DFT results

BaSm2O3 in P-3m1, on the lattice of BaLa2O3 | LDA | magnetic moment: 1.91 μB/atom